[r2SCAN] B5CN4 (space group Immm): V/N = 9.6 Å³/atom
[r2SCAN+rVV10] rhombohedral SnAl₃GeSb₃ (space group R3m, No. 160): V/N = 29.1 Å³/atom
[r2SCANh] tetragonal Ti₂YLaO₅S₂ (space group I4mm, No. 107): V/N = 15.4 Å³/atom
[r2SCAN+rVV10] (C2H6)(CH4)(HCl)2(PBrF2) (space group P1): V/N = 13.2 Å³/atom